r2SCAN meta-GGA run on orthorhombic Ca3Ni3Zn8 intermetallic [Immm] finished: formation energy = -0.24 eV/atom
r²SCAN+rVV10 run on orthorhombic cesium magnesium bromide Cs3MgBr6 [Cmc21] finished: formation energy = -1.69 eV/atom